We ran RPBE//r²SCAN+rVV10 on a neutral Al atom on Ga's site in clean GaN(0001)-2×2 with Ga adatoms, strained by +3.0% in its plane (1.11 nm² cell) (remark: r2SCAN+rVV10 missed its lab check) and found that its segregation energy from the fifth atomic layer to an adatom's place (negative if favourable) is 2.14 eV, its segregation energy from the fifth atomic layer to the top atomic layer (a site that bears an adatom) (negative if favourable) is 0.58 eV, its segregation energy from the fifth atomic layer to the top atomic layer (a threefold site) (negative if favourable) is 0.36 eV and its E_seg (atomic layer 5 → 3, negative if favorable) is -0.10 eV.

We ran rev-vdW-DF2//r²SCAN+rVV10 on a neutral Ga atom on In's site in clean (2×2)-reconstructed InN(0001) with indium adatoms (1.30 nm² supercell) (remark: r2SCAN+rVV10 missed its lab check; its electronic state is in doubt) and found that its segregation energy from the fifth atomic layer to an adatom's place (negative if favourable) is 0.99 eV, its segregation energy from the fifth atomic layer to the top atomic layer (a threefold site) (negative if favourable) is 0.02 eV and its E_seg (atomic layer 5 → 3, negative if favorable) is 0.02 eV.